Simulation summary

We ran PBEsol on RbCuTiN2 (P-4m2, #115) and found that its mass density is 4.556 g/cm³, its mean nearest-neighbour distance is 2.191 Å, its lattice constant a is 3.572 Å, its lattice parameter c is 6.425 Å and its average nearest-neighbor distance at the 4-coordinate Ti site is 2.016 Å.
We ran PBEsol on TaSi2 (Fm-3m) and found that its mass density is 7.337 g/cm³, its mean nearest-neighbour distance is 2.593 Å, its lattice constant a is 5.988 Å and its minimum distance from Ta to any other atom is 2.593 Å. In the lab, TaSi2 (hexagonal, P6222) shows a density of 9.14 g/cm³ (theoretical density).
We ran PBE on BiAuNiSn (P3m1) and found that its mass density is 11.13 g/cm³, its mean nearest-neighbour distance is 2.693 Å, its lattice constant a is 4.287 Å, its lattice parameter c is 5.467 Å and its average nearest-neighbor distance at the 6-coordinate Bi site is 2.855 Å.
When Pt2NCl (P-4m2, #115) is calculated with PBEsol, the mass density is 12.19 g/cm³, the mean nearest-neighbour distance is 2.120 Å, the lattice constant a is 3.030 Å and the average nearest-neighbor distance at the 4-coordinate Cl site is 2.471 Å.
We ran rev-vdW-DF2 on BiGe2SbSe5 (P3m1) and found that its mass density is 6.277 g/cm³, its mean nearest-neighbour distance is 2.830 Å, its lattice constant a is 4.056 Å, its lattice parameter c is 16.17 Å and its average nearest-neighbor distance at the 6-coordinate Bi site is 2.971 Å.
When GaAlNAs (P3m1, #156) is calculated with PBEsol, the mass density is 4.799 g/cm³, the mean nearest-neighbour distance is 2.084 Å, the lattice constant a is 3.521 Å, the lattice parameter c is 5.985 Å and the average nearest-neighbor distance at the 4-coordinate As site is 2.363 Å.
We ran PBE+D3(BJ) on TaHfS2Se2 (P3m1, #156) and found that its mass density is 7.543 g/cm³, its mean nearest-neighbour distance is 2.549 Å, its lattice constant a is 3.462 Å, its lattice parameter c is 12.33 Å and its average nearest-neighbor distance at the 6-coordinate Hf site is 2.590 Å.
We ran rev-vdW-DF2 on WTiSe3Te (P3m1, #156) and found that its mass density is 7.399 g/cm³, its mean nearest-neighbour distance is 2.592 Å, its lattice constant a is 3.448 Å, its lattice parameter c is 13.00 Å and its average nearest-neighbor distance at the 6-coordinate Ti site is 2.567 Å.
When In2Sb2SeTe5 (Cm, #8) is calculated with PBEsol, the mass density is 6.640 g/cm³, the mean nearest-neighbour distance is 2.906 Å, the lattice constant a is 19.59 Å, the lattice parameter b is 4.227 Å, the lattice parameter c is 7.255 Å and the conventional unit-cell parameter β is 97.68 degrees.
We ran PBE on NbCu (P4/nmm) and found that its mass density is 8.379 g/cm³, its mean nearest-neighbour distance is 2.677 Å, its lattice constant a is 3.299 Å, its lattice parameter c is 5.698 Å and its average nearest-neighbor distance at the 14-coordinate Nb site is 2.933 Å.
When SnC (R3m) is calculated with PBEsol, the mass density is 6.813 g/cm³, the mean nearest-neighbour distance is 2.178 Å, the lattice constant a is 3.557 Å, the lattice parameter c is 95.94 Å and the average nearest-neighbor distance at the 4-coordinate Sn site is 2.179 Å.
When GdCo5 (P6/mmm, #191) is calculated with PBEsol, the mass density is 9.482 g/cm³, the mean nearest-neighbour distance is 2.466 Å, the lattice constant a is 4.836 Å, the lattice parameter c is 3.908 Å and the average nearest-neighbor distance at the 18-coordinate Gd site is 3.003 Å. Experimentally, GdCo5 (P6/mmm) has a density of 8.828 g/cm³ (CaCu5 type, X-ray density) and a = 4.96, c = 3.989 Å (D2d).
We ran PBEsol on Ge3Sn3N8 (Pm, #6) and found that its mass density is 5.662 g/cm³, its mean nearest-neighbour distance is 1.894 Å, its lattice constant a is 8.396 Å, its lattice parameter b is 3.248 Å, its lattice parameter c is 8.425 Å and its conventional unit-cell parameter β is 118.9 degrees.
When CuAl (Pm-3m) is calculated with PBEsol, the mass density is 5.847 g/cm³, the mean nearest-neighbour distance is 2.556 Å, the lattice constant a is 2.951 Å and the average nearest-neighbor distance at the 8-coordinate Cu site is 2.556 Å. As measured, CuAl (body-centered orthorhombic) has a density of 5.13 g/cm³.
We ran PBE on CuAu-type InGaAs2 and found that its mass density is 5.215 g/cm³, its mean nearest-neighbour distance is 2.554 Å, its lattice constant a is 4.214 Å, its lattice parameter c is 5.996 Å and its minimum distance from Ga to any other atom is 2.521 Å.
When YIn3Ga2N6 (P3m1, #156) is calculated with PBEsol, the mass density is 7.688 g/cm³, the mean nearest-neighbour distance is 2.264 Å, the lattice constant a is 3.235 Å, the lattice parameter c is 15.65 Å and the average nearest-neighbor distance at the 6-coordinate In site is 2.313 Å.